Simulation summary

Within r²SCAN+rVV10, monoclinic AlIn2YS6 (space group C2/c) is found to have a heat of formation of -1.22 eV/atom.
orthorhombic AlAg2SrS4 (space group I222) was studied in r2SCAN, where its heat of formation equals -1.08 eV/atom.